{"compound": "NaCrGe2O6", "space_group": "R-3", "system": "temperature: 300", "method": "Boltzmann equation in PET-OMat, on a structure that the potential relaxed and DFT didn't", "share of the lattice thermal conductivity that is tunnelling between modes at 300 K by the Boltzmann equation in a learned potential [%]": 5.34, "share of the heat-carrying phonons' scattering that is by four-phonon collisions at 300 K by the Boltzmann equation in a learned potential [%]": 9.4, "free path beyond which half of the heat is carried at 300 K by the Boltzmann equation in a learned potential [nm]": 17.5, "lattice thermal conductivity along a at 300 K by the Boltzmann equation in a learned potential [W/(m K)]": 10.07, "lattice thermal conductivity along b at 300 K by the Boltzmann equation in a learned potential [W/(m K)]": 10.07, "lattice thermal conductivity along c at 300 K by the Boltzmann equation in a learned potential [W/(m K)]": 1.31}
{"compound": "nickel beryllium silicide (Ni₂BeSi)", "space_group": "Fm3̄m, No. 225", "method": "PBEsol", "bulk modulus [GPa]": 216}
{"compound": "ThHTe", "space_group": "P4/nmm, No. 129", "method": "r2SCAN", "bulk modulus [GPa]": 80}
{"compound": "GePH", "space_group": "R3m, No. 160", "method": "HSE06+D3", "highest vibration at Γ, without the longitudinal shift, in HSE06 [cm⁻¹]": 2110, "share of the strongest infrared line in the strength of all, in HSE06 [%]": 54, "strength of the strongest infrared line in HSE06 [km/mol per formula unit]": 631, "strength per volume of all the infrared lines in HSE06 [km/mol per Å³]": 22.55, "frequency of the strongest infrared line in HSE06 [cm⁻¹]": 578}